- PtSn2NbS8 (space group P2/m), 2D sheet, 2 ML: r²SCAN+D3(BJ) average nearest-neighbor distance 2.434 angstrom, geometric thickness (center to center of the outermost atoms) 8.613 angstrom, average layer spacing d_avg 5.754 angstrom